Computed values

When an I-42d ZnSiAs2(100)/Pnma BaI2(100) junction is calculated with r²SCAN+rVV10, the work of separation is 0.434 J/m², the shortest distance across is 2.72 Å and the interface dipole is 0.211 eV. When P-62m SrAs(10-10) on Pnnm RuSb2(010) is calculated with r²SCAN+rVV10, the work of separation is 1.14 J/m², the shortest distance across is 2.66 Å and the interface dipole is -2.27 eV. We ran r²SCAN+rVV10 on Fm-3m Au(100) on I-4 Cu2ZnGeTe4(001) (remark: this method failed a lab check: work of separation) and found that its work of separation is 1.33 J/m². We ran r²SCAN+rVV10 on a P6_322 Ni3N(0001)/P6_3/mmc BN(0001) junction (remark: this method failed a lab check: work of separation) and found that its work of separation is 0.496 J/m². We ran r²SCAN+rVV10 on a Fm-3m Cu(111)/Pmn2_1 Ag3PS4(100) junction (remark: this method failed a lab check: work of separation) and found that its work of separation is 1.36 J/m². When a Pmc2_1 ScAlN2(110) [wurtzite (10-10)]/R-3m SrZrN2(10-14) junction, lattice match 2 is calculated with r²SCAN+rVV10, the work of separation is 1.41 J/m², the shortest distance across is 2.14 Å and the interface dipole is 0.749 eV. When a Pm-3m HoHg(100)/Fm-3m ScSe(100) junction is calculated with r²SCAN+rVV10, the work of separation is 1.49 J/m², the shortest distance across is 2.80 Å and the contact potential is 0.366 eV. When a F-43m InSb(110)/P4/ncc Sr3SiO5(101) junction is calculated with r²SCAN+rVV10, the work of separation is 0.724 J/m², the shortest distance across is 2.00 Å and the interface dipole is 1.78 eV. We ran r²SCAN+rVV10 on a Pm-3m CsAu(110)/Cmcm AgCuS(010) junction and found that its work of separation is 0.850 J/m², its shortest distance across is 2.55 Å and its interface dipole is -3.21 eV. We ran r²SCAN+rVV10 on P41212 SiO2(001) on P-1 HfZrO4(001) [baddeleyite (001)], fit 2 and found that its work of separation is 3.17 J/m², its shortest distance across is 1.64 Å and its interface dipole is 1.27 eV. We ran r²SCAN+rVV10 on a Pm-3m YMg(110)/R-3m Bi2Te3(0001) junction (remark: this method failed a lab check: work of separation) and found that its work of separation is 1.68 J/m². When a Fm-3m DyH2(111)/P6_3/mmc Ru(0001) junction is calculated with r²SCAN+rVV10, the work of separation is 3.00 J/m², the shortest distance across is 1.78 Å and the contact potential is -2.09 eV.